DFT results

At the HSE06 on r²SCAN geometries level, an O atom (bonded to 2 In and 1 Ga at 1.81 to 2.18 Å) in amorphous InGaZnO4 generated with a cooling rate of 270 K/ps (defect-free, quenched sample 8) (remark: such values missed their lab check; a learned potential made the glass) shows a ¹⁷O quadrupole coupling constant (C_Q) of 5.22 MHz.